Calculated properties

monoclinic Zr4Fe2Pt2Sb3As [C2, #5] | MS0 (remark: doubtful: it includes the strain energy of another functional's geometry) | energy of mixing from Zr2FePtSb2 and Zr2FePtAs2 in the I-42d structure: 15.11 meV/atom
monoclinic RuCo2Ni3Al6 [P2/m, #10], (100) surface plane, 18.1 Å thick film | r²SCAN | density of states within about 0.2 eV of the Fermi level: 0.376 states/eV per atom | spin polarisation near the Fermi level: 14.13 % | largest spin moment on one atom: 1.201 μB
monoclinic Ag2Ga2Se3Te [C2, #5], substitutional Sb on the Se site (Sb_Se) (site 1 of 2), sublattice concentration 1/12 | HSE06 (remark: doubtful) | net spin moment of the cell: 1 μB | largest spin moment on one atom: 0.256 μB
trigonal In4Al2N5P [P3m1, #156], substitutional O on the N site (O_N) (site 5 of 5), sublattice concentration 1/15 | r²SCAN | lattice constant a: 3.528 Å | lattice constant c: 17.23 Å | mean distance from the doped site to its nearest neighbour: 1.852 Å | change in volume per atom: 0.797 %